r2SCAN meta-GGA gives SrPdZn in Pnma a mean Bader basin volume (Sr) of 19.2 Å³, a mean Bader basin volume (Pd) of 27.9 Å³ and a mean Bader basin volume (Zn) of 19.6 Å³.